DFT results

Formula, Case, Theory, Remark, Result
"tetragonal ZrO2:Sc,Nb (P42/nmc, 6.25% Sc and 6.25% Nb relative to all cations)", "zero stress, one Zr28Sc2Nb2O64 special quasirandom structure (SQS)", hybrid DFT (HSE06), not checked against measurements, calculated E_gap (counting any defect levels) 5.02 eV
HfO2 (Pca2₁), "biaxial strain -3% in the (011) film plane, domain-wall-free switching through Pbcm with oxygen anions penetrating the cation planes", HSE06 on r2SCAN+rVV10 geometries, -, calculated E_gap (at the transition state) 6.07 eV
5-layer stack of MoS2 in AbA BaB CbC BcB CbC stacking, "stacking written from the bottom layer up, anion sites capitalized", rev-vdW-DF2 with spin-orbit coupling, not checked against measurements, calculated E_gap 0.92 eV
"barium-doped HfO2, monoclinic P21/c polymorph, 3.12% cation-site substitution, 1.56% of O sites vacant as compensation", "lattice-matched to the polar phase's (111) plane under +3% biaxial strain, own minimum-energy orientation, cation disorder from a single Hf31BaO63 SQS", DFT (r2SCAN), not checked against measurements, calculated E_gap (counting any defect levels) 4.54 eV
monolayer NbOCl2 in the NbOI2 structure, "at +2% strain along the halogen-bridged axis with the other axis held, relaxed from a polar start", DFT-LDA, not checked against measurements, calculated E_gap 0.63 eV
"P42/nmc tetragonal Hf0.5Zr0.5O2, Gd on 6.25% of cation sites, compensating O vacancies on 1.56% of O sites", "lattice-matched to the polar phase's (001) plane under +2% biaxial strain, own minimum-energy orientation, cation disorder from a single Hf15Zr15Gd2O63 SQS", HSE06 on r2SCAN+rVV10 geometries, "not checked against measurements; the tetragonal cell is distorted, and is tetragonal only on average; 4f levels left out", calculated E_gap (counting any defect levels) 5.55 eV
tetragonal (P42/nmc) HfO2 with Pr on 12.5% of the cation sites and compensating vacancies on 3.12% of the O sites, "stress-free, one quasi-random Hf28Pr4O62 cell", DFT (PBEsol), "not checked against measurements; the tetragonal cell is distorted, and is tetragonal only on average; 4f levels left out", calculated E_gap (counting any defect levels) 4.11 eV
P42/nmc tetragonal Hf0.5Zr0.5O2 containing 6.25% cerium on the metal sites, "lattice-matched to the polar phase's (111) plane under -1% biaxial strain, own minimum-energy orientation, cation disorder from a single Hf15Zr15Ce2O64 SQS", HSE06 on r2SCAN+rVV10 geometries, not checked against measurements, calculated E_gap (counting any defect levels) 4.27 eV
polar Pca2₁ phase of ZrO2 with 25 cat.% Ti, "zero stress, one Zr24Ti8O64 SQS supercell, coherent switching, oxygen moving across the cation planes, Pbcm pathway", HSE06 on r2SCAN+rVV10 geometries, -, calculated E_gap (at the transition state) 4.35 eV
"Al/F co-doped ZrO2 (antipolar o-phase, Pbca, 12.5% Al on cation sites, 6.25% F on anion sites)", "zero stress, one Zr28Al4O60F4 special quasirandom structure (SQS)", HSE06 on r2SCAN+rVV10 geometries, not checked against measurements, calculated E_gap (counting any defect levels) 5.33 eV
m-Hf0.5Zr0.5O2 (P21/c), "lattice-matched to the polar phase's (111) plane under +1% biaxial strain, own minimum-energy orientation, cation disorder from a single Hf16Zr16O64 SQS", HSE06 on r2SCAN+rVV10 geometries, not checked against measurements, calculated E_gap 5.69 eV
"(In, F) co-substituted perovskite SrTiO3 (1 In on Ti sites and 1 F on O sites per 4 formula units)", "space group P1, fully optimized lattice, most stable atomic arrangement found", DFT-LDA, not checked against measurements, calculated E_gap 2.06 eV
ZB ZnO containing 16.7% beryllium (cation basis), "zero stress, one Zn40Be8O48 special quasirandom structure (SQS)", HSE06 on r2SCAN+rVV10 geometries, this method missed its lab check, calculated E_gap (counting any defect levels) 2.98 eV
TiO2 in the rutile structure, "(111) thin film commensurately strained to IrO2, film space group C2/m", HSE06 on r2SCAN+rVV10 geometries, not checked against measurements; its symmetry isn't settled, calculated E_gap 3.47 eV
tetragonal-phase ZrO2 (P42/nmc) with substitutional nitrogen on 3.12% of the anion sublattice and 1.56% of oxygen sites left empty as compensating vacancies, "epitaxially constrained to the polar phase's 0% biaxially strained (111) plane, in its own most stable orientation, Zr32O61N2 cell", HSE06 on r2SCAN+rVV10 geometries, not checked against measurements, calculated E_gap (counting any defect levels) 4.98 eV
α-PbO2-type TiO2 supercell of 8 formula units with 4 Ti replaced by Ga and another 4 by Ta, "lowest-energy configuration found, relaxed to zero stress, space group P2/c", HSE06 on r2SCAN+rVV10 geometries, not checked against measurements; the α-PbO2-type cell's phonons weren't tested, calculated E_gap 5.26 eV
lead-doped TiO2 anatase with interstitial hydrogen (1 Pb in place of Ti and 2 H_int in 8 formula units), "space group P2, fully optimized lattice, most stable atomic arrangement found", DD-PBE0 on r2SCAN+rVV10 geometries, not checked against measurements, calculated E_gap 3.09 eV
perovskite SrTiO3 with 3 Ba for Sr in 4 formula units, "lowest arrangement found, (111) film at 0% biaxial strain, space group Pm", HSE06 on r2SCAN+rVV10 geometries, not checked against measurements; for one orientation of the dopants, calculated E_gap 3.71 eV
polar orthorhombic (Pca21) HfO2 with Mg on 6.25% of the cation sites and compensating vacancies on 3.12% of the O sites, "stress-free, one quasi-random Hf30Mg2O62 cell, uniform polarization reversal with the polar and spacer layers swapping roles", HSE06 on r2SCAN+rVV10 geometries, another path to the same state is lower, calculated E_gap (at the transition state) 5.26 eV
monoclinic (P21/c) Hf0.5Zr0.5O2 with Er on 6.25% of the cation sites and compensating vacancies on 1.56% of the O sites, "clamped to the polar phase's (111) plane at 0% biaxial strain, in its own lowest orientation, one quasi-random Hf15Zr15Er2O63 cell", r2SCAN+rVV10, not checked against measurements; the monoclinic phase is strongly distorted; 4f levels left out, calculated E_gap (counting any defect levels) 4.28 eV
"cubic rocksalt (B1) AlN with zinc and hafnium substituting 4.17% and 4.17% of the cations, respectively", "zero stress, one Al44Zn2Hf2N48 special quasirandom structure (SQS)", HSE06 on r2SCAN+rVV10 geometries, this method missed its lab check, calculated E_gap (counting any defect levels) 4.23 eV
zinc-blende AlN co-doped with 4.17% Be on the cation sublattice and 4.17% O on the anion sublattice, "zero stress, one Al46Be2N46O2 special quasirandom structure (SQS)", HSE06 on r2SCAN+rVV10 geometries, this method missed its lab check, calculated E_gap (counting any defect levels) 4.47 eV
polar orthorhombic (Pca21) HfO2 with Er on 12.5% of the cation sites and compensating vacancies on 3.12% of the O sites, "stress-free, one quasi-random Hf28Er4O62 cell", HSE06 on r2SCAN+rVV10 geometries, not checked against measurements; 4f levels left out, calculated E_gap (counting any defect levels) 5.41 eV
(31-40)-plane 180° domain wall of wz-ZnO, "IDB* wall with one kink per 3.5 unit cells, moving by kink propagation, +5% biaxial strain in the basal plane", HSE06 on r2SCAN+rVV10 geometries, not checked against measurements; small changes of the gap are unreliable, "calculated E_gap (of a single domain, on the supercell's k-mesh) 2.49 eV; calculated E_gap (with the walls, on the supercell's k-mesh) 2.49 eV; valence band maximum relative to that of a single domain 0.01 eV; conduction band edge relative to a single domain's 0.01 eV"